Calculated properties

With HISS, we obtain for a Si vacancy with added 2 H near the interface of nitrided SiO2 on 4H-SiC(11-20) (2.2 Å into the 4H-SiC from interface 1) (remark: one site in one model; the defect moves or rebonds away from this site; includes a wider rearrangement of the stack; not checked against measurements) a total energy gain from adding 2 free H atoms, charge state +2 throughout of 6.40 eV, a total energy gain from adding 2 free H atoms, charge state +1 throughout of 6.91 eV and a binding energy (positive if bound) relative to 2 free H atoms (Fermi level at the VBM of 4H-SiC) of 6.40 eV. Calculations on an N vacancy decorated with 2 H atoms in the interfacial region of Al2O3 on GaN(0001) (6.2 Å into the GaN from its (000-1) nitrogen-face interface with Al2O3 (interface 2)) with HSE06 (remark: one site in one model; the passivant doesn't stay bonded at the defect; not checked against measurements) yield a total energy gain from adding 2 free H atoms, charge state +3 throughout of 5.12 eV and an energy gained on binding 2 isolated hydrogen atoms, Fermi level at the VBM of GaN of 5.12 eV. With HISS, we obtain for O-deficient site (V_O) with 2 H added, close to the monoclinic HfO2(001)/a-SiO2 interface (within monoclinic HfO2, 0.7 Å away from interface no. 1) (remark: one site in one model; the passivant doesn't stay bonded at the defect; a nearby site is lower; a lower state of another sort isn't counted; its depth differs with its charge; not checked against measurements) a binding energy (positive if bound) relative to 2 free H atoms (Fermi level at the VBM of monoclinic HfO2) of 10.77 eV. With r2SCAN, we obtain for an O vacancy with added 2 H near the interface of amorphous ZrO2 on amorphous Al2O3 (0.1 Å into the amorphous Al2O3 from interface 1) (remark: one site in one model; includes a wider rearrangement of the stack; a lower structure may be missing; the passivant doesn't stay bonded at the defect; not checked against measurements) a passivation energy gain relative to 2 free H atoms (positive = bound), for the Fermi level at E_V in a-ZrO2 of 9.33 eV and an energy required to remove 2 H as free atoms, with E_F at the mid-gap of amorphous ZrO2 of 5.34 eV. Calculations on an O vacancy with added 2 H near the interface of amorphous Al2O3 on ZnO(11-20) (at a depth of 0.5 Å in amorphous Al2O3 from interface 1) with HISS (remark: one site in one model; a lower structure may be missing; the passivant doesn't stay bonded at the defect; not checked against measurements) yield an energy gained on binding 2 isolated hydrogen atoms, Fermi level at the VBM of ZnO of 8.44 eV. With HSE06, we obtain for a near-interface N vacancy complexed with 2 H atoms for Si3N4 on the polar faces of GaN (5.1 Å deep in a-Si3N4 on Ga-face GaN (0001), interface 1) (remark: one site in one model; includes a wider rearrangement of the stack; the carrier is trapped on other atoms nearby; the passivant doesn't stay bonded at the defect; not checked against measurements) a total energy gain from adding 2 free H atoms, charge state +2 throughout of 6.60 eV. With HISS, we obtain for an N vacancy with added 2 H near the interface of Al2SiO5 on GaN(0001) (1.5 Å into the GaN from interface 1, the Ga face, (0001), of GaN against Al2SiO5) (remark: one site in one model; the defect moves or rebonds away from this site; its depth differs with its charge; not checked against measurements) a total energy gain from adding 2 free H atoms, charge state +1 throughout of 4.51 eV. Calculations on a Ge vacancy with added 2 H near the interface of pseudomorphic Si0.5Ge0.5 on Si(001) (3.5 Å from interface 1 on the Si0.5Ge0.5 side) with HISS (remark: one site in one model; not checked against measurements) yield a total energy gain from adding 2 free H atoms, charge state -1 throughout of 6.17 eV, a total energy gain from adding 2 free H atoms, charge state -2 throughout of 5.85 eV, an energy gained on binding 2 isolated hydrogen atoms, Fermi level at mid-gap of Si0.5Ge0.5 of 6.28 eV and an E_b relative to 2 isolated H atoms (E_b > 0 if bound), E_F at the conduction band minimum of Si0.5Ge0.5 of 5.87 eV. With r2SCAN, we obtain for O vacancy with 2 added H atoms near the amorphous La2O3/amorphous SiO2 interface (at a depth of 6.0 Å in amorphous SiO2 from interface 1) (remark: one site in one model; not checked against measurements) a total energy gain from adding 2 free H atoms, charge state +1 throughout of 4.93 eV, a total energy gain from adding 2 free H atoms, charge state 0 throughout of 5.93 eV, an energy required to remove 2 H as free atoms, with E_F at the mid-gap of amorphous La2O3 of 5.93 eV and an energy released on binding 2 free H atoms, for E_F = E_CBM of amorphous La2O3 of 5.93 eV.